Calculated properties

Q: What does GGA-PBE give for Sc3TiN4 in Pm-3m?
A: The mass density is 4.520 g/cm3, the average nearest-neighbour interatomic distance is 2.222 Å, the lattice parameter a is 4.443 Å and the mean Ti-site bond distance (CN = 6) is 2.222 Å.

When Pt (Fm-3m) is measured, the shear modulus is 60.9 GPa (annealed), the Young's modulus is 173 GPa (fcc, 293 K), the C11 is 347 GPa (cubic, single crystal, 298 K) and the C12 is 250.7 GPa (fcc, 298 K).
Task: estimate the RPBE result for platinum (Pt) in Fm-3m.
Answer: N(E) within ~0.2 eV of EF 1.946 states/eV per atom, mean Fermi speed 3.967 10⁵ m/s, shear modulus (VRH average) 49.81 GPa, polycrystalline Young's modulus (Hill) 139.4 GPa, elastic stiffness c11 286.7 GPa and elastic stiffness c12 204.2 GPa

Task: estimate the r²SCAN result for TaNb3N4 in C2/m (under 2.5 GPa pressure).
Answer: N(E) within ~0.2 eV of EF 0.362 states/eV per atom

Q: What does MACE-MPA-0 (machine-learned potential) give for Suzuki-type Li6FeCl8?
A: The formation energy is -1.69 eV atom⁻¹.

Q: What does GW (G0W0 from PBE) give for cubic calcium zirconate in Pm-3m (under 6 GPa pressure)?
A: The calculated band gap Eg is 5.17 eV.

Task: estimate the HSE result for a two-dimensional (2D) nanosheet of HfSeTe (biaxial strain ε∥ = +2.4%).
Answer: calculated band gap Eg 0.56 eV

Task: estimate the SCAN result for yttrium orthoferrite (YFeO3) in P63/mmc (under biaxial strain of +3% in the (0001) plane) (remark: not the ground state).
Answer: maximum local spin moment 4.112 Bohr magnetons

Task: estimate the GGA-PBEsol result for WMo2CrN4 in P3m1 (remark: doubtful: it includes the strain energy of another functional's geometry).
Answer: formation energy -0.61 eV atom⁻¹